HSE06 ΔSCF on r²SCAN+rVV10 geometries run on surface-hydroxylated anatase TiO2(001) (4.7 OH_t/nm²), surface Ti atom (bonded to 6 O; 1.5 Å below the adsorbate-free surface's top heavy atom) beside intact adsorbed SiH2Cl2, coverage 0.78 × 10¹⁴ cm⁻² (remark: its lab check passed, but had no case like this; the real surface's full reconstruction is left out; partly dissociated, with a bond stretched by over 18%; its calibration, in a metal, may not carry over; less sure for a transition metal in a compound) finished: Ti 2p3/2 core ionization energy (relative to the vacuum level of the surface with no adsorbate, calibrated using one experimental peak) = 463.64 eV